crystal; symmetry; case; method; remark; result
α-cristobalite SiO₂(101) with 4.9 Q³ silanols/nm²; -; "O atom (in C6H15O6Si; bonded to 2 O) of the adsorbed product of the step O-Si(OEt)3* + O3 → O-Si(OEt)2(OCHMe-OOOH)* (earlier: Si(OEt)4 binds at O-H and loses OEt as EtOH), areal coverage of 0.61 per square nanometer"; r2SCAN on r2SCAN+rVV10 geometries; "the product may have lower forms; less sure, as electrons probably drifted into a level that the hole pulls down"; "final-state partial charge on O from Bader analysis, including the charge of the core hole 0.03 e; core-hole-induced increase in the adsorbate's Bader electron count (overestimates CT) 0.10"
monoclinic hafnium oxide; P2₁/c; complex of a Ca dopant on a Hf site and an interstitial Li atom, charge -1, atom: O with 2 Hf at 1.99 to 2.07 Å, 1 Li at 2.04 Å and 1 Ca at 2.26 Å, 2.0 Å from the defect; r2SCAN meta-GGA; -; "ground-state Bader charge of O -1.32 e; change in O Bader charge relative to the perfect crystal -0.03 e"
hydroxylated (0001) slab of hexagonal La₂O₃ (OH coverage: 10.0 nm⁻²); -; "surface O atom (bonded to 5 La; 3.2 Å below the adsorbate-free surface's top heavy atom) beside the adsorbed product of the step O-H* + O-Hf(C5H5)(NMe2)2* → (O)2Hf(C5H5)(NMe2)* + HNMe2 (earlier: HfCp(NMe2)3 binds at O-H and loses NMe2 as HNMe2), areal coverage of 0.83 per square nanometer"; r2SCAN on r2SCAN+rVV10 geometries; "one of several forms of this termination; the surface is metastable, as it has a lower form; the product may have lower forms"; ground-state Bader charge of O -1.40 e